First-principles data

- PbMn2F6 in P-31m, spins alternating (0001) planes: optB88-vdW+U+SOC (remark: doubtful: it includes the strain energy of another functional's geometry) energy difference ΔE with respect to the ferromagnetically initialised state -0.47 meV per Mn atom
- ScMn6Al2Ge4 in P-6m2, no spin: DFT-LDA (remark: doubtful: it includes the strain energy of another functional's geometry) energy difference ΔE with respect to the ferromagnetically initialised state 8.57 meV per Mn atom
- tetragonal intermetallic Mn2Ga3 in P4/m, spin polarisation off: DFT-LDA (remark: doubtful: it includes the strain energy of another functional's geometry) energy difference ΔE with respect to the ferromagnetically initialised state 101.0 meV per Mn atom
- monoclinic manganese oxide MnO4 in P2/m, spin polarisation off: r²SCAN+D3(BJ) (remark: doubtful: it includes the strain energy of another functional's geometry) energy difference ΔE with respect to the ferromagnetically initialised state 988.4 meV per Mn atom
- trigonal indium manganese gallium chloride InMnGaCl6 in P312, antiferromagnetic order between adjacent (10-11) planes: HSE06 hybrid DFT (remark: doubtful: it includes the strain energy of another functional's geometry) energy difference ΔE with respect to the ferromagnetically initialised state 0.25 meV per Mn atom
- rhombohedral intermetallic MnPd2Al4 in R-3m, antiferromagnetic order between adjacent (10-11) planes: HSE06 hybrid DFT (remark: doubtful: it includes the strain energy of another functional's geometry) energy difference ΔE with respect to the ferromagnetically initialised state 97.85 meV per Mn atom
- hexagonal MnBaCO3F2 in P63/m, spin polarisation off: GGA-PBEsol energy difference ΔE with respect to the ferromagnetically initialised state 2660 meV per Mn atom
- monoclinic Mn2Y2CSi2 in C2/m, spin polarisation off: r2SCAN meta-GGA (remark: doubtful: it includes the strain energy of another functional's geometry) energy difference ΔE with respect to the ferromagnetically initialised state 133.3 meV per Mn atom